Simulation summary

Within PBEsol, CaLa2FeO6 (R-3) is found to have a largest spin moment on one atom of 1.718 μB. YAl2 (Fd-3m) was studied in MACE-MPA-0 (machine-learned potential) (remark: without LO-TO splitting), where its top optical phonon equals 317 cm-1.